crystal  system  theory  remark  first adiabatic ionization energy [eV]
gaseous Te(NH2)(NHtBu)  name: amido(tert-butylamido)tellurium  CCSD(T)//ωB97X-D3(BJ)  not checked against measurements; the ion is at best metastable  7.28